Simulation summary

r2SCAN+rVV10 gives the (100) surface plane of half-Heusler ScPtSb (F4̄3m) (atoms: as cut) a semilocal ionisation energy of 4.17 eV and a semilocal electron affinity of 3.42 eV.

r2SCAN+rVV10 predicts that the (201) surface plane of mercury(II) metavanadate (HgV₂O₆) (C2/m) has a semilocal ionisation energy of 7.71 eV and a semilocal electron affinity of 5.40 eV.